DFT results

* lanthanum bismuth aluminum oxide (LaBiAl2O6) (space group No. 125): PBEsol (remark: doubtful: it includes the strain energy of another functional's geometry) energy relative to the I-42m order 3.933 meV/atom